Calculated properties

rhombohedral Y8SbTe4Se3 (space group R-3m) by r2SCAN+rVV10 → total DOS at the Fermi energy calculated with SOC 0.43 per eV per atom
V3Cr2Au (space group P4/mmm) by r²SCAN → total DOS at the Fermi energy calculated with SOC 0.78 per eV per atom
Ta4Mo3Rh (space group Pmmm) by r²SCAN → total DOS at the Fermi energy calculated with SOC 0.57 per eV per atom
orthorhombic K2BaHgAs2 (space group Pmc2_1) by r2SCAN+rVV10 → total DOS at the Fermi energy calculated with SOC 0.01 per eV per atom